NbIr, (001) film, around 10 Å in thickness by HSE06 -> work function 4.05 eV